{"compound": "AlN: AlN with 2 O added and 3 N removed, in charge state +2, structure 2c339f", "method": "Our DFT code (PBEsol)", "energy change from the start [eV]": -0.31}
{"compound": "CoU₂Sb₄", "space_group": "P4̄m2", "method": "DFT (r2SCAN)", "formation energy [eV atom⁻¹]": -0.51}
{"compound": "SnPd₂Pa", "space_group": "Fm3̄m", "method": "DFT (r2SCAN)", "density ρ [g cm⁻³]": 11.69, "formation energy ΔEcp relative to the most competing phases [meV per atom]": 33, "cohesion energy [eV atom⁻¹]": 5.08, "density of states at the Fermi level [per eV per atom]": 0.47}
{"compound": "Na₃CsO₂", "space_group": "C2/m", "method": "DFT (r2SCAN)", "density ρ [g cm⁻³]": 3.40, "formation energy ΔEcp relative to the most competing phases [meV per atom]": 61, "cohesion energy [eV atom⁻¹]": 2.83}
{"compound": "Ag₁₁Sb", "space_group": "C2/m", "system": "(001) surface", "method": "RPBE", "RPBE adsorption energy of S [eV]": 0.45}
{"compound": "BiCa₂I", "space_group": "C2/c", "system": "Hᵢ defect", "method": "r2SCAN+rVV10, against HSE06's band edges", "trap depth of the deepest defect level, relative to the nearest band edge [eV]": 0.58, "donor ionization energy [eV]": 0.98, "acceptor level position above Ev [eV]": 0.58}
{"compound": "AgRh₆Ge₃Sb", "space_group": "P6̄m2", "system": "(101̄1) surface", "method": "RPBE", "DFT-RPBE N₂ dissociation barrier starting from the gas-phase molecule [eV]": 2.49, "DFT-RPBE N₂ dissociation barrier relative to the adsorbed molecule [eV]": 2.90, "RPBE energy of the N₂ dissociation transition state relative to the gas-phase molecule and clean surface [eV]": 2.49, "adsorption energy of intact N₂ (RPBE) [eV]": -0.41}
{"compound": "Pd₅Sr", "space_group": "P6/mmm", "system": "(0001) surface", "method": "DFT (r2SCAN)", "surface energy [J m-2]": 1.46}
{"compound": "LiCe2N3", "space_group": "Immm", "system": "(103) surface", "method": "r2SCAN+rVV10", "surface energy [J m-2]": 0.78}
{"compound": "WS2: monolayer WS2 with 1 S and 3 H added, structure fbff62", "method": "DFT (r2SCAN)", "energy change from the start [eV]": -1.75}
{"compound": "KAuI₄O₁₂", "space_group": "C2", "method": "hybrid DFT (HSE06)", "calculated electronic band gap [eV]": 3.74}
{"compound": "cation-first MgZn₂CdSe₄/Ga₃InAs₄ interface with Ga₃InAs₄ under +1% strain", "method": "HSE06 with PBE spin-orbit shift and PBE potential alignment", "remark": "positive if it keeps its carrier in the second material", "VB offset [eV]": 1.53, "ΔEc [eV]": 0.0255}
{"compound": "Sc2Ni2Pb", "space_group": "Cmmm", "system": "(041) surface, no spin", "method": "DFT (r2SCAN)", "surface energy [J m-2]": 1.24}
{"compound": "γ''-Ni₃Nb", "space_group": "I4/mmm", "system": "(112) surface, spin-restricted", "method": "r2SCAN+rVV10", "workfunction [eV]": 4.89}
{"compound": "(Na, Pb)-codoped SnS (10^19.46 and 10^19.4 cm⁻³, respectively) grown at 350 °C and an anion share of 1", "method": "VASP (PBEsol with hybrid band edges)", "log₁₀ of the valence-band hole concentration in cm⁻³": 19.46, "acceptor level EA [eV]": 0.00140, "log10 of the compensating charge concentration in cm⁻³": 12.44, "log₁₀ solid solubility (cm⁻³)": 19.87, "solute supersaturation Δμ [eV]": -0.118}
{"compound": "rammelsbergite (NiAs₂)", "space_group": "Pnnm", "measured": "density 7.09 g/cm³ (marcasite, 298 K)", "method": "r2SCAN+rVV10", "density ρ [g cm⁻³]": 7.17, "formation energy ΔEcp relative to the most competing phases [meV per atom]": -60, "cohesion energy [eV atom⁻¹]": 3.98, "density of states at the Fermi level [per eV per atom]": 0.38}
{"compound": "V7Pt", "space_group": "Pm-3", "method": "DFT-PBE", "atomic volume [Å³/atom]": 13.8}
{"compound": "AlAs", "system": "(110) surface", "measured": "AlAs (F-43m): ionisation energy 6 eV, electron affinity 3.5 eV (300 K)", "method": "band alignment in G0W0 (on r2SCAN's bands)", "G0W0 ionization potential [eV]": 6.41, "electron affinity χ of the lowest-energy surface from G_0W_0 [eV]": 3.90}
{"compound": "ZrN (B1) at N richness 0.8", "method": "VASP (PBEsol)", "percentage of exposed {100} facets [%]": 64.9, "mean electron work function [eV]": 4.16, "average surface stress τ_avg [N/m]": 0.496}
{"compound": "L10 ZnPt", "system": "(101) surface", "method": "DFT-PBE", "workfunction [eV]": 4.95}
{"compound": "ZrGaSn", "space_group": "Cmmm", "method": "DFT (r2SCAN)", "atomic volume [Å³/atom]": 20.6}
{"compound": "Ta5Si3As", "space_group": "P-1", "system": "(100) surface", "method": "r2SCAN+rVV10", "workfunction [eV]": 4.64}
{"compound": "AlIn3Sb4 at +1% strain", "method": "golden rule on k·p from HSE with spin-orbit coupling, exact exchange interpolated by composition", "band-to-band radiative recombination coefficient B [10⁻¹⁰ cm³/s]": 1.25}
{"compound": "B(C(F)(F)C(F)(F)F)Cl₂ (T = 100 °C)", "method": "B3LYP-D3(BJ)", "TS energy on the oxide surface [eV]": 0.12, "ΔEr on the oxide surface [eV]": -0.77}
{"compound": "PtIn₂ (C₁) with the In-richness parameter set to 0.8", "method": "Our DFT code (PBE, five facets)", "percentage of exposed {100} facets [%]": 0.262, "mean electron work function [eV]": 4.03, "work function spread [meV]": 34, "average surface stress τ_avg [N/m]": -0.280}
{"compound": "OsMg₅P₂H₆", "space_group": "R3̄m", "method": "DFT (r2SCAN)", "formation energy [eV atom⁻¹]": -0.49}
{"compound": "Ni₂Mg₃Tb₂", "space_group": "Cmmm", "system": "(010) surface", "method": "RPBE", "RPBE adsorption energy of C [eV]": 2.41}
{"compound": "LuTeBr", "space_group": "Pmmn", "system": "(001) surface", "method": "r2SCAN+D4", "surface energy [J m-2]": 0.08}
{"compound": "Be₂NiCo", "space_group": "Fm3̄m", "method": "DFT (r2SCAN)", "density ρ [g cm⁻³]": 6.60, "formation energy ΔEcp relative to the most competing phases [meV per atom]": -4, "cohesion energy [eV atom⁻¹]": 4.60, "density of states at the Fermi level [per eV per atom]": 0.33}
{"compound": "Bi₂Pb₅Tl₂Te₁₀", "space_group": "R3̄m", "method": "DFT (r2SCAN)", "net spin moment [Bohr magnetons per atom]": 0.00}
{"compound": "hydrogen at 150 °C in molybdenum with 10000 ppm added scandium", "method": "VASP (PBEsol)", "migration energy barrier [eV]": 0.112, "trap-site binding energy [eV]": 0.278, "base-10 logarithm of the apparent diffusion coefficient D_app in m² s⁻¹": -10.45}
{"compound": "VLaNaO₄", "space_group": "P4/nmm", "method": "r2SCAN, for its lowest face", "surface energy [J m-2]": 0.38, "ionisation energy (IE) for this crystal face [eV]": 2.81}